DFT results

CCSD(T)//ωB97X-D3(BJ) predicts that the gas-phase conversion of RhH(CO)4 to Rh(CH3O)(CO)4 via protonolysis by CH3OH with release of H2 (remark: the same calculation in ωB97M-V missed its lab check on transition metals' reaction enthalpies) has a ΔH of reaction at 298 K of 99.6 kJ mol⁻¹.